Computed values

formula	symmetry	case	method	remark	result
Sn2SiGe3	#8	-	PBEsol+D3(BJ)	doubtful: it includes the strain energy of another functional's geometry	formation energy 0.06 eV/atom
NiCo2Fe3	#123	(110) surface, 6.1 Å film	DFT (PBE)	-	mean distance to the nearest neighbour 2.408 Å; distance between the film's outermost nuclei 4.160 Å; shortest distance between two atoms 2.352 Å